r2SCAN+rVV10 run on pyrite-type GeN2 (Pa-3) finished: G-modulus = 254 GPa, E = 585 GPa
r2SCAN meta-GGA run on Au2SiO3 (Cmcm) finished: G-modulus = 29 GPa, E = 73 GPa
r2SCAN meta-GGA run on YSc4Zr (Amm2) finished: G-modulus = 33 GPa, E = 83 GPa
r2SCAN+U run on kusachiite (copper bismuth oxide) finished: G-modulus = 28 GPa, E = 72 GPa
r2SCAN meta-GGA run on monoclinic Mn₄Na₃Te₆ (C2/m, No. 12) finished: G-modulus = 9 GPa, E = 24 GPa
r2SCAN meta-GGA run on hexagonal Cd₆Ba₂Ge₃ (P6̄2m, No. 189) finished: G-modulus = 31 GPa, E = 77 GPa
r2SCAN meta-GGA run on tetragonal lithium hydroxide (LiOH) (P4/nmm, No. 129) finished: G-modulus = 10 GPa, E = 26 GPa
r2SCAN meta-GGA run on Sc4In2O9 (P-3c1) finished: G-modulus = 81 GPa, E = 213 GPa
r2SCAN meta-GGA run on RbBa2Bi2O7 (I4mm) finished: G-modulus = 47 GPa, E = 121 GPa
r2SCAN+U run on tetragonal NiGeTeO₆ (P4₂nm, No. 102) finished: G-modulus = 113 GPa, E = 287 GPa
r2SCAN meta-GGA run on TiNiSi-type NiMnSi finished: G-modulus = 89 GPa, E = 224 GPa
GGA-PBEsol run on Al5Se8 (F-43m) finished: G-modulus = 14 GPa, E = 38 GPa
r2SCAN meta-GGA run on monoclinic Ca₂GeSiN₄ (Pc, No. 7) finished: G-modulus = 91 GPa, E = 226 GPa
r2SCAN meta-GGA run on rhombohedral ZnHg₄S₅ (R3m, No. 160) finished: G-modulus = 16 GPa, E = 45 GPa
r2SCAN meta-GGA run on tetragonal Mo₂Cs₃N₅ (I4₁, No. 80) finished: G-modulus = 15 GPa, E = 39 GPa
r2SCAN meta-GGA run on tetragonal Sn₂Mo (I4/mmm, No. 139) finished: G-modulus = 99 GPa, E = 238 GPa